[r²SCAN + Landauer transport] Zn at the [1-10]-tilt Σ3 (111) symmetric grain boundary in bcc Mo, replacing Mo, 5.82 solute atoms per nm² (remark: this method missed its lab check on pure metals' clean boundaries; the solute changed the boundary's structure; the functionals differ widely on the added resistance; may not be converged; the boundary changed form in its last relaxation): specific resistance added to the clean boundary's = 0.065 fΩ m², specific resistance = 0.852 fΩ m², mean electron reflection probability = 50.8 %, Landauer conductance per area = 0.5962 ×10¹⁵ S/m²